Task: estimate the DFT (LDA) result for the polar Pca2₁ phase of Hf0.5Zr0.5O2 with 6.25 cat.% Sr and compensating vacancies on 3.12% of O sites ((111) layer strained biaxially by -2%, random alloy modelled by a single Hf15Zr15Sr2O62 SQS, no domain walls, long axis as 1 and polarization direction as 3, fluorite taken as the nonpolar reference) (remark: not checked against measurements).
Answer: piezoelectric stress coefficient e33 -1.77 C/m2, piezoelectric stress coefficient e31 0.22 C/m2, piezoelectric stress coefficient e32 -1.91 C/m2, piezoelectric stress coefficient e15 0.42 C/m2 and piezoelectric stress coefficient e24 0.77 C/m2

Task: estimate the DFT-HSE06 result for a near-interface Si dangling bond with three O neighbours in SiO2/Si(111) (model 2) (1.2 Å from interface 1 on the amorphous SiO2 side) (remark: one site in one model).
Answer: net magnetic moment (spin only) in charge state -1 0.00 Bohr magnetons, distance from the Si atom to its nearest bonded neighbor, O, in the -1 charge state 1.728 Å and IAO charge of the Si atom, charge state -1 0.82 e

Q: What does PBEsol on rescaled r²SCAN geometries give for a freestanding [100]-oriented nanowire, 0.62 nm in diameter, of orthorhombic IrSi in Pnma (Ir6Si6 per period, 12 atoms in total) (remark: functionals differ widely on its moments)?
A: The Fermi-level DOS per atom is 0.842 states/(eV atom).

Q: What does ωB97X-D3(BJ) give for gaseous AlCl2(dmp)⁻ (doublet, anion of: dichloro(3-dimethylaminopropyl)aluminium) (remark: the ion is at best metastable)?
A: The angle subtended at Al by C and N is 78 deg, the ∠Cl–Al–Cl is 102 deg, the smallest Cl–Al–N bond angle is 85 deg and the widest angle at aluminum between Al–Cl and Al–N bonds is 173 deg.

Q: What does B3LYP-D4/C-PCM give for the sixth intermediate in the aqueous cleavage of the Si-N bond of Si(NH2)3-NHSi(OH)3 (a cluster model of silicon nitride) by water (helped by H3PO4) (3 further explicit waters, etchant at 1 mol/L, associative path; at this point: adduct)?
A: The distance between the central Si and the leaving N is 1.711 Å, the new Si–O bond length is 1.658 Å and the angle between the newly bound group and the leaving group at the reaction center is 128 deg.

Q: What does RPBE on r²SCAN+rVV10 geometries give for a shorted thin-film capacitor of wurtzite-structured Al0.67Sc0.33N(0001) with Ir-terminated IrAl(001) as top and bottom electrodes (thickness 8 cation layers, zigzag-chain ordering of the minority cation, IrAl in the CsCl structure strained to the film's in-plane lattice, single domain, abrupt interfaces) (remark: the same calculation in HSE06 missed its lab check; the electrode is strained by up to 5.7%)?
A: The Schottky barrier for electrons ΦBn (P away from the contact) is 1.52 eV, the electron injection barrier at the electrode to which the polarization points is 1.11 eV, the p-type Schottky barrier with polarisation pointing away from the interface is 1.32 eV and the Schottky barrier for holes ΦBp (P toward the contact) is 1.73 eV.

Q: What does optB88-vdW//rev-vdW-DF2 give for the reaction ScCp3(g) + 5/2 [AlCl3]2(g) + 8 H2(g) → Al3Sc(s) + 2 AlCp(g) + CpH(g) + 15 HCl(g) (remark: this method missed its lab check, putting depositions too far uphill)?
A: The electronic energy of reaction is 22.36 eV, the ΔG_rxn (200 °C, each gas at 1 bar) is 17.40 eV, the ΔG_rxn (300 °C, each gas at 1 bar) is 16.39 eV and the ΔG_rxn (400 °C, each gas at 1 bar) is 15.40 eV.

Q: What does ωB97M(2)//PBE0-D3(BJ) give for the gas-phase reaction HfCl4(SMe2) → HfCl4 + Me2S (remark: not checked against measurements)?
A: The BDE at 298 K is 77.2 kJ/mol.

Q: What does PBEsol on rescaled r²SCAN geometries (VASP) give for Se replacing Si at the coherent twin interface with (111) twin plane in cubic Si in Fd-3m (defect charge of 0) (remark: not checked against measurements)?
A: The segregation energy at the site closest to the fault plane (negative = bound) is 0.025 eV and the segregation energy at the lowest-energy site near the fault (negative = bound) is -0.124 eV.

Task: estimate the DFT-HSE06 result for wurtzite Zn0.67Mg0.33O with 6.25% uncompensated vacancies on the oxygen sublattice (unstressed, disorder represented by a single Zn32Mg16O45 quasirandom cell) (remark: this method missed its lab check).
Answer: computed bandgap energy (counting any defect levels) 3.22 eV

Task: estimate the harmonic transition-state theory on optB88-vdW//rev-vdW-DF2 result for the reaction AlH2(N(CH3)3)* → AlH2* + N(CH3)3* on Al-terminated RuAl(100) (remark: the same calculation in rev-vdW-DF2 missed its lab check on barriers; the barrier may be too low, as DFT didn't follow the whole path).
Answer: 200 °C forward rate constant, log10(k/s⁻¹) 6.4, 300 °C forward rate constant, log10(k/s⁻¹) 7.6, 400 °C forward rate constant, log10(k/s⁻¹) 8.4 and log10 kb (s⁻¹ per site, unit coverages) at 300 °C 5.5

Task: estimate the RPBE-D3//r²SCAN+rVV10 result for BH3 adsorbed on bare Ge(100), with buckled dimers (p(2×2)) (coverage 0.78 per nm², intact) (remark: the same calculation in r2SCAN+rVV10 missed its lab check; counts from the monomer, though the vapour can be largely dimers).
Answer: adsorbate binding energy Eb (more negative = stronger binding) -1.09 eV